crystal  symmetry  case  functional  remark  result
cubic elemental silicon (Si)  Fd3̄m  Fe interstitial at the Lomer dislocation, Burgers vector 1/2⟨110⟩, line along ⟨110⟩, glide plane (001), core structure: 5/7 ring, one defect per 15.4 Å of line  r2SCAN meta-GGA  the crystal between the cell's cores is strongly sheared  d_min(Fe–X) in bulk, X = any neighboring atom, charge state +1 2.41 angstrom; net charge on the iron atom from Löwdin population analysis, for the bulk defect with total charge +1 0.77 e; Hirshfeld magnetic moment of Fe in the bulk in charge state +1 2.46 μB
Al  Fm-3m  Fe on Al's site at the coherent twin boundary on (111)  r2SCAN meta-GGA  -  d_min(Fe–X) at the site nearest the fault plane, X = any neighboring atom 2.752 angstrom; shortest bond length of Fe in the bulk-like region away from the fault 2.747 angstrom; relaxation volume Ω_rel in the bulk-like region distant from the fault -7.3 Å^3